Computed values

compound  symmetry  system  method  remark  result  experiment
cubic Y2O3  -  N_O, net magnetization 0 μB (q = +1), 1 μB (q = 0)  r2SCAN  one charge is never the lowest (negative U); the spin is unsure; this method missed its lab check  E(+/0) - E_VBM 0.57 eV; E_CBM - E(+/0) 4.11 eV  -
Ge4Se3S  P-1  interstitial Ag, an ordered alloy  DD-RSH-CAM  a lower state may be missing; less sure for a partly filled d or f shell; this method missed its lab check  E(+/-) - E_VBM 1.02 eV; E_CBM - E(+/-) 0.40 eV  -
InGaZnO4  P2/m  N on O's site next to Sn on In's site, with its cations ordered, on the In site with 6 O neighbours at a mean 2.19 Å and the O site with 1 Ga + 3 In neighbours at a mean 2.15 Å, net spin 1 μB at charge +1 and 0 μB at charge 0  DD-r2SCAN  the pair isn't bound at some charges  E(+/0) - E_VBM 1.64 eV; E_CBM - E(+/0) 2.44 eV  -
cubic diamond (C)  -  V_C-V_C complex, net magnetization 0 μB (q = +2), 1 μB (q = +1)  DD-r2SCAN  -  E(2+/+) - E_VBM 0.18 eV; E_CBM - E(2+/+) 5.40 eV  -
galena (PbS)  Fm-3m, no. 225  Ni_i  r2SCAN+rVV10 with HSE06 band edges  a lower state may be missing; spin-orbit coupling matters here, and is left out; less sure for a partly filled d or f shell; this method missed its lab check  E(+/0) - E_VBM 0.35 eV; E_CBM - E(+/0) 0.45 eV  PbS (Fm-3m): defect level below the conduction band = 0.03 eV (for Ni, donor, interstitial, Hall effect)
yttrium aluminum garnet (Y3Al5O12)  -  Se_O  r2SCAN with HSE06 band edges  an unsure finite-size correction; the host's gap may be too narrow  E(4+/2+) - E_VBM 1.88 eV; E_CBM - E(4+/2+) 4.37 eV  -
zinc-blende GaP  F-43m  As on Ga's site, in its lowest form at each charge  DD-r2SCAN  not checked against measurements  E(+/0) - E_VBM 1.18 eV; ∂(ε(+1/0) − E_VBM)/∂P 17 meV/GPa; linear pressure coefficient of E_CBM − ε(+1/0) -35 meV/GPa  -
4H-SiC  P63mc  As on Si's site next to a vacancy of Si, on the hexagonal site of Si and the quasi-cubic site of Si, net spin 2 μB at charge +1 and 3 μB at charge 0, in a metastable form at charge +1  HISS  the same atoms are lower as another defect; may be a broken-symmetry spin state; the spin is unsure; this method missed its lab check  E(+/0) - E_VBM 1.18 eV; E_CBM - E(+/0) 2.50 eV  -
wurtzite BeO  -  Sc_Be  HSE06  less sure for a partly filled d or f shell; a charge may not be stable; the host's gap may be too narrow; this method missed its lab check  E(0/-) - E_VBM 8.54 eV; E_CBM - E(0/-) 1.02 eV; E(-/2-) - E_VBM 8.60 eV; E_CBM - E(-/2-) 0.97 eV; E(2-/3-) - E_VBM 8.82 eV; E_CBM - E(2-/3-) 0.74 eV  -
c-Si  -  Sb_Si-Te_Si complex, net magnetization 1 μB (q = +2), 0 μB (q = +1)  HSE06  it has rearranged away from the named sites; the pair isn't bound at some charges  E(2+/+) - E_VBM 0.24 eV; E_CBM - E(2+/+) 0.90 eV  -
InAl3As4  P-43m  interstitial Cu, an ordered alloy  DD-RSH-CAM  a lower state may be missing; less sure for a partly filled d or f shell; this method missed its lab check  E(+/0) - E_VBM 2.19 eV; E_CBM - E(+/0) 0.07 eV  -
α-Al2O3  R-3c, no. 167  La_Al, net magnetization 2 μB (q = +2), 1 μB (q = +1)  DD-r2SCAN  -  E(2+/+) - E_VBM 1.38 eV; E_CBM - E(2+/+) 8.77 eV  -
CuAu-I Ga0.5Al0.5As  -  Pd_Al, chemically ordered alloy  r2SCAN with HSE06 band edges  less sure for a partly filled d or f shell  E(+/0) - E_VBM 0.25 eV; E_CBM - E(+/0) 1.60 eV; E(0/-) - E_VBM 0.89 eV; E_CBM - E(0/-) 0.96 eV; E(-/2-) - E_VBM 1.45 eV; E_CBM - E(-/2-) 0.40 eV  -
diamond-cubic Ge  -  Si_Ge-F_i complex, lowest-energy structure taken separately for each charge  r2SCAN  one charge would lose its carrier to a band  E(+/-) - E_VBM -0.04 eV; ∂(ε(+1/-1) − E_VBM)/∂P -35 meV/GPa; linear pressure coefficient of E_CBM − ε(+1/-1) 82 meV/GPa  -
A-La2O3  -  Zr_La-V_O complex, lowest-energy structure taken separately for each charge  r2SCAN  its two charges lie on unlike sites or axes; not checked against measurements  E(2+/+) - E_VBM 3.51 eV; ∂(ε(+2/+1) − E_VBM)/∂P 26 meV/GPa; linear pressure coefficient of E_CBM − ε(+2/+1) -24 meV/GPa  -
Au adatom on free-standing monolayer BiOCl  -  -  HSE06  the same atoms are lower as another defect; such values missed their lab check  E(+/-) - E_VBM 3.02 eV; E_CBM - E(+/-) 0.75 eV; Fermi-level position of the +1/-1 charge-state transition, with the vacuum level as zero -5.15 eV  -